DFT results

Ir1 Pt1 Rh2 (P4/mmm, tetragonal) by r2SCAN meta-GGA -> bulk modulus 301 GPa
Ag4 Ca1 Pd2 (I4/mmm, tetragonal) by r2SCAN meta-GGA -> bulk modulus 100 GPa
Ba2 Ga1 Ir2 Mg1 (Ibam, orthorhombic) by r2SCAN meta-GGA -> bulk modulus 37 GPa
Cr1 Mo1 O6 Ta1 (C2/c, monoclinic) by r2SCAN+U -> bulk modulus 228 GPa
manganese(III) sulfate (P21/c, monoclinic) by r2SCAN+U -> bulk modulus 58 GPa
Mn2 Ni1 (I41/amd, tetragonal) by r2SCAN meta-GGA -> bulk modulus 121 GPa
BaTiF6 (Fm-3m) by r2SCAN meta-GGA -> bulk modulus 44 GPa
Bi2 Ca1 Mn1 O6 (R3, rhombohedral) by r2SCAN+U -> bulk modulus 100 GPa
Al1 Nb4 Se4 Te4 (F-43m, cubic) by r2SCAN+rVV10 -> bulk modulus 61 GPa
Mn1 O6 W1 Zn2 (R3, rhombohedral) by r2SCAN+U -> bulk modulus 145 GPa
Nb2 Si6 W1 (C222, orthorhombic) by r2SCAN meta-GGA -> bulk modulus 200 GPa
C1 P1 Ti1 V1 (P63mc, hexagonal) by r2SCAN meta-GGA -> bulk modulus 215 GPa
double perovskite LiLa2NbO6 by r2SCAN meta-GGA -> bulk modulus 103 GPa
As3 P2 Sb1 Sc6 (C2/m, monoclinic) by r2SCAN meta-GGA -> bulk modulus 90 GPa
Bi1 Co1 Ga1 La2 (P4/mmm, tetragonal) by r2SCAN+rVV10 -> bulk modulus 67 GPa
Mn1 Rh3 Sc2 (Cmmm, orthorhombic) by r2SCAN meta-GGA -> bulk modulus 157 GPa
Co1 In1 La3 (P63/mmc, hexagonal) by r2SCAN meta-GGA -> bulk modulus 43 GPa
WCo3Al2 (P4/mmm) by r2SCAN meta-GGA -> bulk modulus 179 GPa
Pd2Pt3Al2 (C2/m) by r2SCAN meta-GGA -> bulk modulus 149 GPa
Ir3 Ni3 Ti2 (Pmmm, orthorhombic) by r2SCAN meta-GGA -> bulk modulus 256 GPa
Cu1 F6 Mg1 (R-3, rhombohedral) by r2SCAN meta-GGA -> bulk modulus 41 GPa
Rh2 Zn3 (P4/m, tetragonal) by r2SCAN meta-GGA -> bulk modulus 168 GPa
WPd5Cu4 (P4/mmm) by r2SCAN meta-GGA -> bulk modulus 190 GPa
Cu4 Sc1 V1 Zn2 (P4/mmm, tetragonal) by r2SCAN meta-GGA -> bulk modulus 123 GPa